Simulation summary

We ran optB88-vdW on Y2SiSe [P4/mmm] and found that its mean density of states in a window of roughly ±0.2 eV centred on E_F is 0.210 states/eV per atom and its ⟨v_F⟩ is 5.354 10⁵ m/s.